Within PBEsol, Cs2Ca2PAs (P4mm) (on the lattice of Cs2Sr2PAs) is found to have a Hill-averaged shear modulus GH of 9.18 GPa, a polycrystalline Young's modulus (Hill) of 22.41 GPa, a c11 of 36.07 GPa, a c12 of -1.08 GPa and a c13 of 7.43 GPa.